Computed values

r²SCAN+rVV10 gives AgIn<sub>2</sub>AsSe<sub>2</sub> [I-4m2] an rms displacement of Ag along c at 298 K of 0.218 Å, a u<sub>rms</sub> of Ag perpendicular to c at 298 K of 0.212 Å, an rms displacement of In along c at 298 K of 0.129 Å, a u<sub>rms</sub> of In perpendicular to c at 298 K of 0.120 Å, an rms displacement of As along c at 298 K of 0.119 Å and a u<sub>rms</sub> of As perpendicular to c at 298 K of 0.111 Å.
HSE06 + SOC gives free carriers (electrons) in Cu<sub>2</sub>Ga<sub>2</sub>Te<sub>3</sub>S [C2] a Seebeck coefficient at 600 K and a carrier concentration of 1e+18 cm⁻³ of -434 uV/K, a Seebeck coefficient at 600 K and a carrier concentration of 1e+19 cm⁻³ of -259 uV/K, a Seebeck coefficient at 600 K and a carrier concentration of 1e+20 cm⁻³ of -133 uV/K and a Seebeck coefficient at 600 K and a carrier concentration of 1e+21 cm⁻³ of -66 uV/K.
r2SCAN meta-GGA predicts that ZnPtTeO6 [P-31c] has a highest LO frequency of the IR-active modes of 688 cm^-1.
HSE06 hybrid DFT predicts that Sr2ZnReO6 [I4/m] has an ion-clamped dielectric constant of 4.68, an optical refractive index of 2.16, a linear birefringence of 0.040, a sub-bandgap reflectance of 0.135 and a high-frequency polarizability α<sub>∞</sub> of 16.3 Å³ per formula unit.